Q: What does B2GP-PLYP-D3(BJ)//ωB97X-D3(BJ) give for the gas-phase ion-pair formation e⁻ + CoCp(C2H4) → Co(C2H4)⁺ + Cp⁻ + e⁻ (remark: not checked against measurements; spin-contaminated)?
A: The 0 K thermochemical limit for the reaction is 7.77 eV.

Q: What does r2SCAN-D4//ωB97X-D3(BJ) give for the gas-phase electron-impact dissociative ionization e + AsO(OH)₂ → As(OH)₂⁺ + O + 2e (remark: not checked against measurements)?
A: The 0 K thermochemical limit for the reaction is 11.36 eV.

Task: estimate the CCSD(T)//ωB97X-D3(BJ) result for the gas-phase dissociative ionization e⁻ + AlH(NEt2) → Al(NEt2) + H⁺ + 2 e⁻ (remark: not checked against measurements).
Answer: 0 K thermochemical limit for the reaction 15.37 eV

Q: What does ωB97M-V//ωB97X-D3(BJ) give for the gas-phase ion-pair formation e⁻ + MoO2Cl(NMe2) → MoOCl(NMe2)⁺ + O⁻ + e⁻ (remark: not checked against measurements)?
A: The 0 K thermochemical limit for the reaction is 12.30 eV.

Task: estimate the CCSD(T)//ωB97X-D3(BJ) result for the gas-phase dissociative electron attachment e⁻ + GaHFCl → GaHF + Cl⁻ (remark: not checked against measurements).
Answer: 0 K thermochemical limit for the reaction 0.85 eV

Q: What does r2SCAN-D4//ωB97X-D3(BJ) give for the gas-phase dissociative electron attachment e⁻ + HfF(NMe2) → HfF⁻ + NMe2 (remark: not checked against measurements)?
A: The 0 K thermochemical limit for the reaction is 3.38 eV.

Q: What does CCSD(T)//ωB97X-D3(BJ) give for the gas-phase dissociative ionization e⁻ + RuS → Ru⁺ + S + 2 e⁻ (remark: not checked against measurements; a large triples correction; includes a large, rough spin-orbit shift; an atom's spin-orbit lowering may be too small)?
A: The 0 K thermochemical limit for the reaction is 11.20 eV.

Task: estimate the PBE0-D3(BJ)//ωB97X-D3(BJ) result for dissociative electron capture by gaseous RuOCl₂ to give RuOCl + Cl⁻ (remark: not checked against measurements; a ground state's spin is unsure).
Answer: 0 K thermochemical limit for the reaction -0.06 eV